Computed values

According to r2SCAN+rVV10, the reaction O-SiH2Me* + O3 → O-SiHMe(OOOH)* (oxidant's insertion; following O-H* + SiH3Me → O-SiH2Me* + H2; the grafted Si is bonded to one O of the surface) on α-cristobalite SiO2(101) with 4.9 single Si-OH groups per nm² (1.63 nm² cell) (remark: not checked against measurements) has an adsorption energy prior to reaction, negative for binding of -0.38 eV, a product energy referenced to the separated reactants of -3.72 eV and a reaction energy relative to the separated reactants, product at the best site found of -4.06 eV.

According to RPBE//r2SCAN+rVV10, the etch step (*Ge)3GeF + NH3(g) → (*Ge)3Ge(NH2) + HF(g) (NH3 replacing F) on Ge(111) with one F on each top Ge atom (1.25 nm² cell) (remark: not checked against measurements) has a pre-reaction adsorption energy, negative for a bound state of -0.22 eV, a ΔE_rxn (separated reactants → separated products) of 0.31 eV, an energy of the adsorbed product state with respect to the separated reactants of 0.20 eV and a desorption energy of the product molecule of 0.11 eV.

At the rev-vdW-DF2//r2SCAN+rVV10 level, the reaction NH2(g) + H* → NH3(g) (abstraction by a radical) at a surface C atom on diamond(001)-2×1-H (1.01 nm² cell) (remark: not checked against measurements) shows an adsorption energy prior to reaction, negative for binding of -0.18 eV, a ΔE_rxn from the separated reactants to the separated products of -0.28 eV, a pre-desorption reaction energy, from separated reactants to adsorbed products of -0.52 eV and a desorption energy E_des (gaseous product) of 0.23 eV.

According to rev-vdW-DF2//r2SCAN+rVV10, the etch step F2(g) → F (on the site's own Si and its neighbour Si) + F (on the site's own Si), with the surface's Si-Si (the named bond) parted (the first reaction of F2 near the Si-Si chain bond of (*Si)(*SiF)SiF2; once the site has reacted with 1 F2) on F-terminated Si(110) (one F per surface Si atom) (1.25 nm² cell) (remark: not checked against measurements) has a pre-reaction adsorption energy (negative = favorable) of -0.12 eV and a relative energy of the product (separated reactants = 0) of -6.69 eV.

According to RPBE//r2SCAN+rVV10, the reaction NH2(g) + H* → NH3(g) (abstraction by a radical) at a surface N atom on H-covered AlN(000-1) (H on three top atoms in four, 1.00 nm² cell) (remark: not checked against measurements) has an adsorption energy prior to reaction (negative values indicate binding) of -0.18 eV, a ΔE_rxn (separated reactants → separated products) of -0.22 eV, a pre-desorption reaction energy E_rxn (vs. separated reactants) of -0.34 eV and a desorption energy of the gaseous byproduct of 0.12 eV.

According to rev-vdW-DF2//r2SCAN+rVV10, the ligand transfer F* + GeCl4 → Cl* + GeFCl3, which hands Cl to a top Si atom (originally bonded to 3 N and 1 F) on β-Si3N4(0001) surface terminated with 6.0 F and 6.0 NH per nm² (1.50 nm² cell) (remark: not checked against measurements) has a pre-reaction adsorption energy, negative for a bound state of -0.33 eV, a ΔE_rxn (separated reactants → separated products) of 0.70 eV, an energy of the adsorbed product state with respect to the separated reactants of 0.33 eV and a desorption energy of the product molecule of 0.38 eV.

According to HSE06-D3(BJ)//r2SCAN+rVV10 with a ωB97M-V cluster correction, the etch step (*Si)3CH + OH(g) → (*Si)3C• + H2O(g) (OH• taking H) on 4H-polytype SiC(000-1) with one H atom bonded to each outermost C (0.98 nm² cell) (remark: not checked against measurements; its electronic state is in doubt; on the hexagonally stacked one of this polytype's two terraces; the gas has taken charge in one state, which semilocal DFT tends to put too low) has a pre-reaction adsorption energy, negative for a bound state of -0.08 eV.

At the rev-vdW-DF2//r2SCAN+rVV10 level, the reaction SnH4(g) → SnH3* + H* (dissociative adsorption; SnH3 goes to the Sn atom and H to the Ge atom) at the two atoms of one dimer (bare Ge and bare Sn) on 2×1-reconstructed Ge(001), otherwise H-terminated (2.56 nm² cell) (remark: not checked against measurements) shows an adsorption energy prior to reaction, negative for binding of -0.44 eV and a reaction energy relative to the separated reactants, product at the best site found of -1.45 eV.

According to HSE06-D3(BJ)//r2SCAN+rVV10 with a ωB97M-V cluster correction, the etch step Cl(g) → Cl (on its neighbour Si), with none of the surface's bonds parted (the first reaction of Cl• near the Si-Si back bond of (*GeCl)(*Si)2SiCl) on Si0.5Ge0.5(100)-(2×1), with one Cl on each dimer atom (near the site: one Si atom starts bonded to Si at 2.35, Ge at 2.38, Ge at 2.40, Ge at 2.40 Å, 1.22 nm² cell) (remark: not checked against measurements; one random arrangement of the alloy; without the halogen atom's spin-orbit coupling) has a pre-reaction adsorption energy, negative for a bound state of -0.19 eV.

According to HSE06-D3(BJ)//r2SCAN+rVV10, the reaction O-H* + ZnEt2 → O-ZnEt* + C2H6 (first ligand exchange) on GaAs(110), with one OH on each top Ga and one H on each top As (1.35 nm² cell) (remark: not checked against measurements) has an adsorption energy prior to reaction, negative for binding of -0.89 eV, a ΔE_rxn from the separated reactants to the separated products of -1.40 eV, a pre-desorption reaction energy, from separated reactants to adsorbed products of -1.68 eV and a desorption energy E_des (gaseous product) of 0.28 eV.